DFT results

According to r2SCAN on HSE06 geometries, Sn replacing Al (Sn<sub>Al</sub>) in aluminum nitride (AlN) (charge 0, spin 1/2, about Cs symmetry) (remark: this charge is never the stable one) has a net spin on all the Al atoms of 0.14 electrons, a net spin on all the N atoms of 0.60 electrons and a net spin on all the Sn atoms of 0.26 electrons. According to r2SCAN+rVV10, monoclinic Hf<sub>0.5</sub>Zr<sub>0.5</sub>O<sub>2</sub> (P21/c) alloyed with La and W at 6.25% and 3.12% of the metal sites, respectively (stress-free, one quasi-random Zr15Hf14La2WO64 cell) has a monoclinic angle of 98.8 degrees and a volume per cation site of 35.31 Å³.